DFT results

monoclinic barium silver gold antimonide Ba$_{4}$Ag$_{3}$AuSb$_{4}$ [C2, monoclinic] was studied in DFT-r2SCAN, where its atomic volume equals 31.9 Å³/atom. BiInSb2Te6 [Cm] was studied in r2SCAN+D3(BJ), where its heat of formation equals -0.23 eV/atom.